HSE06 gives BaSrCa6Se8 (space group Imm2) an excess enthalpy over a mechanical mixture of Imma BaCa3Se4 and Imma SrCa3Se4 of 3.784 meV atom⁻¹. PBEsol predicts that gallium orthovanadate (GaVO4) (space group Pnc2) has an E_form of -2.1 eV per atom.